gaseous SiHF3 (name: trifluorosilane) was studied in ωB97M-V//ωB97X-D3(BJ) (remark: the ion is at best metastable), where its Si 3p weight in the excess-electron MO of the relaxed anion equals 45 %, its Si 3s weight in the excess-electron MO of the relaxed anion equals 24 %, its F 2p weight in the excess-electron MO of the relaxed anion equals 19 %, its fraction of the relaxed anion's excess-electron orbital outside the occupied free-atom shells equals 8 % and its root-mean-square radius of the excess electron's orbital at the optimized anion geometry equals 1.8 Å. The reaction Ge2H6(g) → GeH3* + GeH3* (dissociative adsorption; the two halves go to facing atoms of two dimer rows) at whichever two nearby dimer atoms give the lowest path (bare Si and bare Si) on clean Si(001)-(2×1) (2.36 nm² supercell) was studied in r2SCAN+rVV10 (remark: a state with two lone dangling bonds may have a lower, spin-polarized form), where its difference in zero-point energy between the product and the separated reactants (product minus reactants) equals 0.04 eV. Within r2SCAN + SOC, cubic Au₂TiAl in Fm3̄m, #225 (relaxed using the r2SCAN functional) (remark: the lattice has imaginary phonons at 295 K in one or more functionals) is found to have a product of bulk resistivity and electron mean free path, ρ₀λ, for constant mean free path of 13.6 ×10⁻¹⁶ Ω m². Within HSE, Nb substituting for C (Nb_C) in 4H-silicon carbide in P6₃mc, #186 (lattice site of multiplicity 2 and Wyckoff letter a, bonded to 4 Si, bond lengths averaging 1.89 Å) is found to have a closest niobium–carbon distance, charge state +3 of 2.23 Å, a distance of the Nb atom from the lattice site, charge +3 of 1.03 Å, a closest niobium–carbon distance, charge state +2 of 2.28 Å, a distance of the Nb atom from the lattice site, charge +2 of 0.96 Å, a closest niobium–carbon distance, charge state +1 of 2.28 Å and a distance of the Nb atom from the lattice site, charge +1 of 0.97 Å. Within r2SCAN+rVV10, a Ru atom (bonded to H and 10 C) of intact adsorbed RuCp2 on O-covered Ir(111) (0.25 ML, fcc sites, 2×2) (surface coverage 0.98 nm⁻²) (remark: partly dissociated, with a bond stretched by over 18%) is found to have a Ru–H bond length of 1.80 Å, a smallest bond length d(Ru–C) of 2.17 Å, a length of the longest ruthenium–carbon bond of 2.21 Å and a Δz above the uppermost heavy atom of the adsorbate-free surface of 2.7 Å. Within transition-state theory on ωB97M-V//PBE0-D3(BJ), the gas-phase reaction Ca(iPr-amd)2 + H2O → Ca(OH)(iPr-amd) + HiPr-amd (iPr-amd: N,N'-diisopropylacetamidinato) (remark: not checked against measurements; the saddle lies below the separated products; the reactants first form a complex; the barrier from the reactants' complex may be much higher) is found to have a base-10 logarithm of the per-molecule reaction rate in s⁻¹ at 200 °C and p(co-reactant) = 100 Pa of 5.2, a base-10 logarithm of the per-molecule reaction rate in s⁻¹ at 300 °C and p(co-reactant) = 100 Pa of 6.0 and a base-10 logarithm of the per-molecule reaction rate in s⁻¹ at 400 °C and p(co-reactant) = 100 Pa of 6.4. An O atom (bonded to 3 In and 1 Ga at 1.86 to 2.28 Å) in amorphous phase of In-Ga-Zn-O with 4:2:3 cation stoichiometry (melt-quench model no. 4, without defects) was studied in r2SCAN with semicore states (remark: such values missed their lab check; a learned potential made the glass), where its ¹⁷O C_Q equals 2.64 MHz. Within PBEsol ΔSCF on r2SCAN+rVV10 geometries, an F atom (bonded to C; one of 3 alike) of gaseous trifluoromethane (CHF3) (single molecule in vacuum) is found to have a F 1s BE (vs. E_vac, one-point calibration to experiment) of 694.55 eV and a chemical shift ΔEb of the fluorine 1s binding energy relative to fluorine bonded to hydrogen in HF vapour of 0.24 eV. Within BEEF-vdW on rescaled rev-vdW-DF2 geometries, Ge substituting for one Al atom at a depth of 4.7 Å in Al(111) (remark: the same calculation in rev-vdW-DF2 missed its lab check on pure metals) is found to have a ΔE_sub (Ge from Ge(s), Al to Al(s)) of 0.51 eV. w-GaN:Sc with Sc at 41.7% of cation sites, located in every other (0001) cation plane (unstressed, Ga₂₈Sc₂₀N₄₈ simulation cell, collective (uniform) polarization switching through a layered hexagonal intermediate structure) was studied in r²SCAN (remark: the same calculation in r2SCAN+rVV10 missed its lab check; real films switch at far lower fields), where its Ec,int from the path's maximum slope, forward direction equals 20.1 MV/cm and its intrinsic Ec from the steepest slope of the path (backward) equals 20.2 MV/cm. Within r²SCAN, an O atom (bonded to 1 In, 1 Ga and 2 Zn; 2.98 Å from the defect) at interstitial H (charge -1; as a hydroxyl; nearest metals In at 2.5 Å, In at 2.7 Å, Ga at 2.8 Å, In at 2.8 Å and In at 2.9 Å) in amorphous In-Ga-Zn oxide (In:Ga:Zn = 2:2:1) (remark: not checked against measurements; a learned potential made the glass; metals trap two of the electrons, and in HSE06 such forms are almost never as stable as charge +1; without the cell's charged background, about 0.2 eV higher per unit of positive charge; with the core hole its sign may differ) is found to have an O 1s binding energy shift in the initial-state approximation, relative to the O mean in the pristine film of 0.54 eV and an initial-state O 1s core-level shift (CLS) from the same atom's binding energy in the pristine structure of 0.25 eV. Mo(CO)6 adsorbed on a full inhibitor layer of 1-hexyne (bound by BuCCH → C6H9* + ½ H2; 5.4 per nm²), less one molecule per cell, on clean W(110) (surface cell area 1.48 nm²) was studied in transition-state theory on r2SCAN+rVV10 (remark: not checked against measurements; its electronic state is in doubt; with estimated vibrations), where its Arrhenius activation energy for molecular desorption (250 °C) equals 0.37 eV, its log10 of the desorption prefactor of the molecularly adsorbed species in s⁻¹ at 250 °C equals 16.4, its common logarithm of k_des in s⁻¹ for the molecularly adsorbed species leaving intact at 150 °C equals 12.0 and its common logarithm of k_des in s⁻¹ for the molecularly adsorbed species leaving intact at 250 °C equals 12.9. An ordered monolayer of the phosphonic acid C11H23O3P (R-PO(OH)2 → RPO3H* + ½ H2, R = undec-10-enyl) on clean Cu(111) (Γ = 5.21 molecules nm⁻², 2/cell) was studied in r2SCAN+rVV10 on rev-vdW-DF2 geometries (remark: not checked against measurements), where its reaction energy per molecule relative to the uncoated surface and gas-phase molecules (negative = favorable) equals -2.44 eV and its bare-surface work function Φ0 equals 4.95 eV. An In atom (neighbours O at 2.06, 2.14, 2.24, 2.27, 2.34 and 2.46 Å; nearest metal Ga at 2.97 Å; 6.35 Å from the defect) at an O vacancy holding one H (charge 0; as H on metal; the missing O was bonded to 2 Ga and 1 Zn; nearest metals Ga at 1.7 Å, Zn at 2.0 Å, Ga at 2.8 Å, Ga at 3.3 Å and Ga at 3.3 Å) in amorphous phase of In-Ga-Zn-O with 1:3:2 cation stoichiometry was studied in LAK on r2SCAN geometries (remark: not checked against measurements; a learned potential made the glass; it may ionize in a larger cell; the isotropic part lacks core polarization; this form is never the stable one in HSE06), where its A_iso(¹¹⁵In) equals 52.6 MHz, its A_min(¹¹⁵In) (hyperfine principal value of smallest magnitude) equals 51.9 MHz, its ¹¹⁵In hyperfine interaction along the principal axis of second-strongest coupling equals 51.9 MHz and its ¹¹⁵In HFCC (largest-magnitude principal component) equals 54.0 MHz. the reactant adduct in the vapor-phase protolysis step MoCl₅ + N₂H₄ → Mo(NH₂NH)Cl₄ + HCl (doublet spin state) was studied in ωB97X-D3(BJ), where its length of the Mo–Cl bond that is cleaved in the reaction equals 2.29 Å, its Mayer bond order of the Mo–Cl bond broken in the reaction equals 1.07, its length of the H–N bond that is cleaved in the reaction equals 1.02 Å, its Mayer bond order of the H–N bond broken in the reaction equals 0.98, its Mo-N bond distance (bond that forms during the reaction) equals 2.30 Å and its Mayer bond order of the new Mo–N bond made by the reaction equals 0.56. 1L CuInP₂S₆ (CuInP₂S₆ structure type) (εxx = εyy = -4%, relaxed from a polar configuration, dipole along +z) was studied in GGA-PBEsol (remark: not checked against measurements), where its calculated energy gap equals 1.81 eV.